Pd3PtGe4 [Pm] / PET-MAD-S 1.6 (machine-learned potential) / lowest zone-center optical phonon frequency (negative if imaginary): 71.51 cm^-1
L12 AgCu3 / HSE06 hybrid DFT / Hill-averaged shear modulus G_H: 41.42 GPa / VRH Young's modulus: 110.8 GPa / C11: 141.8 GPa / C12: 99.38 GPa / C44: 64.70 GPa / polycrystalline Poisson's ratio ν (Hill average): 0.337
PtCu2Sn2 [P-6m2] / DFT (PBEsol) / ΔH_f: -0.11 eV atom⁻¹
Sr4ZrPb3O12 [P-1], -1.6% biaxial strain in the (010) plane / CHGNet 0.3.0 (machine-learned potential) / ΔE vs. the undeformed cell: 3.629 meV atom⁻¹ / avg. in-plane stress (+ = tension): -2.425 GPa
Pt4Pd3In [I4/mmm] / HSE06 hybrid DFT / lowest zone-center optical phonon frequency (negative if imaginary): 73.59 cm^-1
PNO2F6 [C2/m] / SevenNet-l3i5+D3(BJ) (machine-learned potential) (remark: doubtful: it relaxed to a cell whose proportions differ from the given one's by over 8%) / lowest zone-center optical phonon frequency (negative if imaginary): 27.11 cm^-1
AuCl [I41/amd], -1.5% biaxial strain in the (001) plane / r2SCAN meta-GGA / ΔE vs. the undeformed cell: 1.136 meV atom⁻¹ / avg. in-plane stress (+ = tension): -0.381 GPa
MgLiVO4 [Cmcm], at 2.5 GPa / r2SCAN meta-GGA / lowest zone-center optical phonon frequency (negative if imaginary): 114.5 cm^-1
Rb2Li2ZnCdSe4 [C222], at the lattice parameters of Rb2Li2MgZnSe4 / GW (G0W0@r²SCAN) / calculated band gap E_g: 3.26 eV
Au2Al2SeS3 [P1] / DFT (PBEsol) / incompressibility: 80 GPa
CoPtNi2 [F222] / r²SCAN+rVV10 / magnetic moment per atom: 0.98 μ_B/atom
HfMoS2Te2 [P3m1] / rVV10 / electronic DOS in a window of about ±0.2 eV centered on the Fermi energy: 0.395 states/eV per atom
Hf2TiCoV4Ge4 [Amm2], at 5 GPa / PET-OMat-S (machine-learned potential) / cell volume per atom: 15.2 Å3/atom
Ca2CN2Cl2 [C2/m] / PET-OMAD-S (machine-learned potential) / Hill-averaged shear modulus G_H: 24.48 GPa / VRH Young's modulus: 63.62 GPa / polycrystalline Poisson's ratio ν (Hill average): 0.299 / v_L (polycrystal): 5.792 km/s / speed of sound (shear waves, polycrystal): 3.099 km/s / elastic-constant Debye temperature T_D: 394.8 K
MgCdZn2Se4 [Amm2] / r²SCAN+D3(BJ) / direction-averaged hole mass m_h (harmonic mean): 0.343 mₑ
H2AlBr5 [P1] / DFT-LDA / cell volume per atom: 24.1 Å3/atom
BaLaScHfO6 [R3] / SevenNet-0 (machine-learned potential) / ΔH_f: -3.38 eV atom⁻¹
InAl2P3 [P3m1], +1% biaxial strain parallel to (0001) / PET-MAD-S 1.6 (machine-learned potential) / ΔE vs. the undeformed cell: 2.148 meV atom⁻¹ / avg. in-plane stress (+ = tension): 1.547 GPa
AuCu5 [P-62m] / r2SCAN meta-GGA / ρ: 11.34 g cm⁻³ / average nearest-neighbor distance: 2.576 Å / unit-cell edge length a: 4.528 Å / c: 4.245 Å / average of the 12 shortest interatomic distances from the Cu site: 2.606 Å
HgSc2SeTe3 [P1] / optPBE-vdW / ΔH_f: -0.81 eV atom⁻¹
PrGaSe2 [Pm] / HSE12s / maximum atom-resolved spin moment: 1.922 μ_B
FeV [Pm-3m], -2% biaxial strain in the (001) plane / r2SCAN meta-GGA (remark: doubtful) / ρ: 7.205 g cm⁻³ / average nearest-neighbor distance: 2.520 Å / minimum first-shell coordination distance d_min of V: 2.520 Å / largest V–ligand distance in the first coordination shell: 2.520 Å / out-of-plane strain ε_⊥ for the (001) orientation: 0.918 %
NbIrSn [F-43m] / WC / cell volume per atom: 19.6 Å3/atom
CdAs2 [I4_122], under uniaxial strain of -0.8% in the [001] direction / r2SCAN meta-GGA / ΔE vs. the undeformed cell: 0.340 meV atom⁻¹ / uniaxial normal stress (compression negative): -0.536 GPa
PtCuZn [I4mm] / PET-OMat-S (machine-learned potential) (remark: without LO-TO splitting) / highest phonon wavenumber at q = 0 (without LO–TO splitting): 210 cm^-1
TaNb2Mo5 [I4/mmm], -1% biaxial strain parallel to (001) / HSE06 hybrid DFT / cell volume per atom: 16.0 Å3/atom
TaIrGe [P-6m2], at the lattice parameters of HfIrGe / r2SCAN meta-GGA / ab-plane ρ × λ: 35.68 10⁻¹⁶ Ω m² / c-axis resistivity scaling figure of merit (ρ_0λ): 34.63 10⁻¹⁶ Ω m²
CsMg4P3 [P4/mmm] / DFT-LDA / calculated lowest direct band-gap energy E_dir: 1.441 eV
MgCd3Zr4Zn4 [I4mm] / r2SCAN meta-GGA / ΔH_f: -0.13 eV atom⁻¹
HfSnSSe3 [Cm] / rVV10 (remark: doubtful: it relaxed to a cell whose proportions differ from the given one's by over 8%) / C33: 37.43 GPa / C44: 7.60 GPa / polycrystalline Poisson's ratio ν (Hill average): 0.266
Ta2NbPd [P4/mmm] / DFT (PBEsol) / ΔH_f: -0.13 eV atom⁻¹
Pb5CdS6 [P-3m1] / DFT (PBEsol) / incompressibility: 64 GPa